| crystal | symmetry | case | method | energy relative to the P-6m2 order with 25% unlike pairs [meV/atom] |
|---|---|---|---|---|
| HfWN2 | Ama2 | - | PBE | -76.15 |
| Ta2AsP | P-6m2 | P-6m2 order with 62% unlike pairs | PET-OMAD-S (machine-learned potential) | 16.73 |